With r2SCAN+rVV10, we obtain for a surface Al atom (bonded to 6 Ni and 4 Al, and to O of the adsorbate; level with the adsorbate-free surface's top heavy atom; one of 2 alike) beside intact adsorbed acetone on bare NiAl(110) (coverage 1.08 per nm²) a length of the shortest aluminum–nickel bond of 2.44 angstrom, a longest Al-Ni bond distance of 2.76 angstrom, a minimum Al–Al bond length of 2.79 angstrom, a longest Al–Al bond length of 2.96 angstrom and a r(Al_surf–O_ads) of 1.92 angstrom.